Simulation summary

r²SCAN with HSE06 band edges run on BaBi2B4O10 in P21/c, N on O's site, site 4e at 0.13 0.66 0.4, in the growth that favours it most (remark: further charges may be stable) finished: ΔHf (EF = E_VBM + Eg/2) = 2.92 eV